formula & symmetry & method & density of electronic states g(E) within roughly 0.2 eV on either side of the Fermi level [states/eV per atom] & average v$_F$ [10⁵ m/s] \\
\hline
AlAuMoTi & Pmmm & LDA & 0.673 & 3.068 \\